DFT results

At the r2SCAN level, the (11-20) surface of Cd4ZnS4Te (R3m) (6.2 Å film) shows a calculated band gap of 2.06 eV.
According to r2SCAN+D3(BJ)-ATM, HfZr2Ag(110) surface (P4/mmm) (8.9 Å film) has a calculated band gap of 0.00 eV.
At the vdW-DF3-opt1 level, a (11-20)-oriented film of LaYCu2Si2 (about 8 Å thick (on the ordered crystal's own axes)) shows a calculated band gap of 0.00 eV.
At the HSE06 level, MgCd2SSe2(010) surface (Imm2) (12.6 Å film) shows a calculated band gap of 2.59 eV.